DFT results

Formula  Symmetry  System  Functional  Remark  Result
tetragonal BaPdZnSb2  P4/nmm, #129  (110) face, film 9.5 angstroms in thickness  DFT-PBEsol  -  work function 3.65 eV
orthorhombic Ni7RuSi12  C222, #21  -  DFT-PBEsol  -  density of states N(E) averaged over approximately EF ± 0.4 eV 0.420 states/eV per atom
Ba3VO5  I4/mcm  K substituting for Ba (10-fold site), 1 in 12  DFT-PBEsol  -  substitution energy E_sub 0.84 eV
tetragonal Cs2CuMnCl6  I4/mmm, #139  (100) face, film 10.8 angstroms in thickness  r2SCAN+rVV10  doubtful: the gap is so narrow that the bands may be crossed or inverted  calculated E_gap 0.02 eV
LiRhSe2  P-3m1  neutral Ar interstitial, 36-atom cell  DFT-r2SCAN  doubtful  refractive index at 589 nm 3.771; extinction coefficient k at 193 nm 1.573
LuH2O2Cl  Pnma  N substituting for O (site 2 of 2), 6.25% N  DFT-r2SCAN  -  M_tot per cell 1 μB
La2CN3Cl  Cmmm  neutral C interstitial, 28-atom cell, from the pure elements  DFT-PBEsol  -  E_form 2.13 eV
hexagonal silver nickel oxide  P63/mmc, #194  Co_Ag, sublattice concentration 1/8  DFT-PBEsol  doubtful  density of states N(E) averaged over approximately EF ± 0.4 eV 0.483 states/eV per atom; spin polarization near EF 61.33 %; M_tot per cell 5.208 μB; maximum site-projected spin moment 1.549 μB
Hf2Sb  I4/mmm  -  DFT-r2SCAN  -  cell length a 3.693 Å; length of lattice vector c 9.535 Å; ρ_calc 12.23 g/cm3; average nearest-neighbor distance 3.035 Å; minimum nearest-neighbour distance 3.035 Å
tetragonal LaPd2GeSb  P4/nmm, #129  -  DFT-r2SCAN  -  cell length a 4.500 Å; length of lattice vector c 10.42 Å; ρ_calc 8.598 g/cm3; average nearest-neighbor distance 2.738 Å; minimum nearest-neighbour distance 2.519 Å
hexagonal NbAuAl  P-6m2, #187  -  r2SCAN+SOC  -  density of states N(E) averaged over approximately EF ± 0.4 eV 0.581 states/eV per atom
hexagonal ordered W0.25Mo0.75STe  P-6m2, #187  S_Te (q = 0) (site 2 of 2), vs. pure elements, 48 atoms/cell  rVV10  -  E_form -1.47 eV